orthorhombic lanthanum cuprate, Ba at the La position, 1 in 8 / WC (remark: doubtful: it includes the strain energy of another functional's geometry) / substitution energy: 2.15 eV
Cr5BSi3 (No. 193), Ti at the Cr position (8-fold site), 1 in 20 / DFT-PBEsol / substitution energy: -0.35 eV
Mg2GeO4 (Fd-3m), Pb substituting for Mg, 1 in 16 / DFT-HSE06 / substitution energy: 6.76 eV
Na2HgSnSe4 (I-4), Ag substituting for Hg, 1 in 4 / DFT-HSE06 / substitution energy: 1.22 eV
wurtzite-stannite Cu2CdSiSe4, Bi at the Si position, 1 in 4 / DFT-r2SCAN / substitution energy: 1.63 eV
CdZn5Se6 (No. 21), Fe at the Zn position (site 1 of 3), 1 in 10 / DFT-PBEsol (remark: doubtful: it relaxed to a cell whose proportions differ from the given one's by over 8%) / substitution energy: 1.70 eV
Hf2Ta2CN3 (No. 164), Mo at the Ta position, 1 in 8 / DFT-r2SCAN / substitution energy: 1.43 eV
stannite copper zinc germanium sulfide, Sn at the S position, 1 in 16 / DFT-PBEsol / substitution energy: 2.44 eV
Au4Ag7 (No. 187), Cd at the Au position (11-fold site), 1 in 16 / DFT-HSE06 / substitution energy: -0.14 eV
In4AlSb5 (No. 82), Ti at the Al position, 1 in 4 / r2SCAN+D3(BJ)-ATM (remark: doubtful) / substitution energy: 0.77 eV
ScZn3InO6 (No. 160), Au at the Zn position (site 3 of 3), 1 in 9 / DFT (LDA) (remark: doubtful: it includes the strain energy of another functional's geometry) / substitution energy: 4.63 eV
TaIr4Al5 (No. 123), Ga at the Al position (site 2 of 3), 1 in 20 / PET-OMat-S (machine-learned potential) / substitution energy: 0.68 eV
Ga3P2As (No. 186), In at the Ga position (next to 1 As and 3 P), 1 in 24 / PBEsol+D3 (remark: doubtful: it includes the strain energy of another functional's geometry) / substitution energy: 0.48 eV
ScFe2Al4 (No. 139), Tl at the Al position, 1 in 16 / DFT-PBEsol / substitution energy: 1.60 eV
Sc3Rh2In4 (No. 174), Al at the In position (12-fold site), 1 in 12 / DFT-r2SCAN / substitution energy: -0.29 eV
Pb6S5Se (No. 47), Sb at the S position (site 3 of 3), 1 in 10 / DFT (LDA) (remark: doubtful: it includes the strain energy of another functional's geometry) / substitution energy: 1.96 eV
Ti5Ge3 (P63/mcm), Nb substituting for Ti (8-fold site), 1 in 20 / DFT-r2SCAN / substitution energy: 0.34 eV
LN-type zinc metastannate, Hf at the Sn position, 1 in 8 / DFT-r2SCAN (remark: doubtful) / substitution energy: -5.60 eV
Ti3NbCo8 (No. 8), Ag at the Ti position (next to 12 Co and 4 Ti), 1 in 9 / r2SCAN+SOC (remark: doubtful: it includes the strain energy of another functional's geometry) / substitution energy: 1.71 eV
stannite-type Cu2HgSiTe4, Ru at the Si position, 1 in 5 / r2SCAN+D3(BJ)-ATM / substitution energy: 0.87 eV
BaCaMg (No. 107), Ag at the Mg position, 1 in 9 / DFT-HSE06 / substitution energy: -0.30 eV
wurtz-stannite MgCu2SiS4, Ge at the Si position, 1 in 4 / r2SCAN+rVV10 / substitution energy: 1.00 eV
Y3AlC3 (No. 51), Ga at the Al position, 1 in 4 / DFT (LDA) (remark: doubtful: it includes the strain energy of another functional's geometry) / substitution energy: -0.14 eV
Ga3AlSe4 (P3m1), Bi substituting for Se (site 5 of 8), 1 in 24 / DFT-r2SCAN (remark: doubtful: it includes the strain energy of another functional's geometry) / substitution energy: 2.54 eV